{"compound": "RhSbSe4", "system": "As atom occupying a Se lattice site (As_{Se}) (next to 1 Rh and 2 Sb) in a sheet, 1 in every 24 substituted", "method": "r²SCAN", "calculated widest gap near the Fermi level [eV]": 0.619, "calculated gap between filled and empty levels [eV]": 0.000}
{"compound": "HfZr2SnS8", "space_group": "P3m1, no. 156", "system": "Sb atom occupying a S lattice site (Sb_{S}) (site 1 of 8), 1 in every 24 substituted", "method": "revTPSS", "remark": "doubtful: the moment doesn't fit the electron count, so bands are partly filled on this k-mesh", "net spin moment of the cell [μB]": 0.750, "largest spin moment on one atom [μB]": 0.133}